DFT results

cubic ordered Hf0.125Ti0.875N (space group Fm-3m, No. 225), dilute-limit Ni incorporation | r2SCAN (remark: it replaces Hf) | ΔH_soln (at solute saturation): 1.95 eV | misfit volume ΔV: -5.0 Å³ per solute atom | solute magnetic moment: 1.4 μB
monoclinic PtNiSi2 (space group P2_1/m, No. 11), dilute-limit Sb incorporation | r2SCAN (remark: it replaces Si) | ΔH_soln (at solute saturation): 1.29 eV | misfit volume ΔV: 10.0 Å³ per solute atom
cubic Fe3W3N (space group Fd-3m, No. 227), dilute-limit Ag incorporation | r2SCAN (remark: it replaces W) | ΔH_soln (at solute saturation): 1.64 eV | misfit volume ΔV: 2.9 Å³ per solute atom
cubic titanium carbide, dilute Ti-site La | r2SCAN | ΔH_soln (at solute saturation): 5.95 eV | misfit volume ΔV: 18.0 Å³ per solute atom
tetragonal Mo5Si3 (space group I4/mcm), dilute Ca solute | r2SCAN (remark: it replaces Mo) | ΔH_soln (at solute saturation): 2.18 eV | misfit volume ΔV: 8.3 Å³ per solute atom
Cr6CN2 (space group P-31m), dilute Pt solute | r2SCAN (remark: it replaces Cr) | ΔH_soln (at solute saturation): 2.27 eV | misfit volume ΔV: 5.7 Å³ per solute atom
tetragonal dizirconium silicide (Zr2Si) (space group I4/mcm, No. 140), dilute-limit P incorporation | r2SCAN (remark: it replaces Si) | ΔH_soln (at solute saturation): -0.05 eV | misfit volume ΔV: -3.2 Å³ per solute atom
ε-Fe2N-type ditungsten carbide, dilute W-site Ta | r2SCAN | ΔH_soln (at solute saturation): -0.15 eV | misfit volume ΔV: 1.7 Å³ per solute atom
tetragonal Pd2Fe (space group I4/mmm, No. 139), dilute-limit Mn incorporation | r2SCAN (remark: it replaces Fe) | ΔH_soln (at solute saturation): 0.30 eV | misfit volume ΔV: 2.7 Å³ per solute atom | solute magnetic moment: 4.0 μB
SrCo2Ge2 (space group I4/mmm), dilute As solute | r2SCAN (remark: it replaces Ge) | ΔH_soln (at solute saturation): 0.40 eV | misfit volume ΔV: 0.8 Å³ per solute atom
rock-salt praseodymium arsenide, dilute-limit Al incorporation | r2SCAN+rVV10 (remark: it replaces As) | ΔH_soln (at solute saturation): 1.46 eV | misfit volume ΔV: 3.4 Å³ per solute atom | strongest solute–vacancy binding energy among neighboring sites: 0.03 eV
In2SbAs (space group P-4m2), dilute Cu solute | r2SCAN+rVV10 (remark: it replaces In) | ΔH_soln (at solute saturation): 1.21 eV | misfit volume ΔV: -22.8 Å³ per solute atom
Tm6Cu16Al7 (space group Fm-3m), dilute Si solute | r2SCAN (remark: it replaces Al) | ΔH_soln (at solute saturation): 0.20 eV | misfit volume ΔV: -3.9 Å³ per solute atom
orthorhombic Ti3SiN (space group Cmcm, No. 63), dilute-limit Ni incorporation | r2SCAN (remark: it replaces Si) | ΔH_soln (at solute saturation): 0.41 eV | misfit volume ΔV: -0.6 Å³ per solute atom
monoclinic molybdenum ditelluride (MoTe2) (space group P2_1/m, No. 11), dilute-limit Ti incorporation | r2SCAN+rVV10 (remark: it replaces Mo) | ΔH_soln (at solute saturation): 0.68 eV | misfit volume ΔV: 1.4 Å³ per solute atom
half-Heusler BiAuCa, dilute-limit Cu incorporation | r2SCAN+rVV10 (remark: it replaces Au) | ΔH_soln (at solute saturation): 0.27 eV | misfit volume ΔV: -7.9 Å³ per solute atom
cubic ordered InSb0.75As0.25 (space group P-43m, No. 215), dilute-limit Al incorporation | r2SCAN+rVV10 (remark: it replaces In) | ΔH_soln (at solute saturation): 0.39 eV | misfit volume ΔV: -12.4 Å³ per solute atom
WC-type niobium nitride, dilute N-site C | r2SCAN | ΔH_soln (at solute saturation): 0.52 eV | misfit volume ΔV: 0.9 Å³ per solute atom
TaRu3 (space group P-6m2), dilute Ba solute | r2SCAN (remark: it replaces Ru) | ΔH_soln (at solute saturation): 4.49 eV | misfit volume ΔV: 12.7 Å³ per solute atom
hexagonal Ru3W (space group P-6m2, No. 187), dilute-limit Al incorporation | r2SCAN (remark: it replaces Ru) | ΔH_soln (at solute saturation): 0.66 eV | misfit volume ΔV: 0.8 Å³ per solute atom
hexagonal Ru7Ta (space group P-6m2, No. 187), dilute-limit Si incorporation | r2SCAN (remark: it replaces Ru) | ΔH_soln (at solute saturation): 0.91 eV | misfit volume ΔV: -1.0 Å³ per solute atom
C54 titanium disilicide, dilute-limit P incorporation | r2SCAN (remark: it replaces Si) | ΔH_soln (at solute saturation): 0.52 eV | misfit volume ΔV: -1.6 Å³ per solute atom
rock-salt ZrC (space group Fm-3m), dilute S solute | r2SCAN (remark: it replaces C) | ΔH_soln (at solute saturation): 0.76 eV | misfit volume ΔV: 9.6 Å³ per solute atom
MnP-type palladium monogermanide (space group Pnma, No. 62), dilute Ge-site B | r2SCAN | ΔH_soln (at solute saturation): 1.55 eV | misfit volume ΔV: -6.9 Å³ per solute atom